## Ge2SeTe (R3m)
MGGAC results
mean electron mass: 0.23 m_e

## WMo2O6 (001) surface (P42/mnm, #136), 12.1 Å slab
HSE results
theoretical band gap: 0.0 eV

## Hf6BGe2 (P31m, #157), neutral hafnium vacancy defect (VHf) (11-fold site), 27-atom cell, chemical potentials of the pure elements
DFT-LDA results
remark: doubtful: it includes the strain energy of another functional's geometry
defect formation energy: 3.9 eV

## Pd2TlSe3 (P-3m1), Ge substituting for Tl, 1 in 6
HSE results
remark: doubtful: it includes the strain energy of another functional's geometry
substitution energy: 1.7 eV